First-principles data

According to rev-vdW-DF2, the reaction HI* + O* → OH* + I* on Si-terminated ZrSi2(021) (axes c < a < b) has an I-H bond length in the transition state (breaking bond) of 1.74 Å, a d(H–O) at the transition state for the incipient bond of 1.50 Å, a ν‡ (magnitude of the imaginary frequency, fixed slab) of 95 cm^-1, a net Bader charge on the adsorbate in the activated complex of -1.43 e and a ZPE(TS) − ZPE(reactant state) of -0.02 eV. According to rev-vdW-DF2, the dissociation of adsorbed HI into adsorbed H and I on the Al-terminated (110) surface of D0₂₃-type ZrAl3 has an I-H bond length in the transition state (breaking bond) of 1.78 Å, a ν‡ (magnitude of the imaginary frequency, fixed slab) of 12 cm^-1, a net Bader charge on the adsorbate in the activated complex of -0.30 e and a ZPE(TS) − ZPE(reactant state) of -0.01 eV.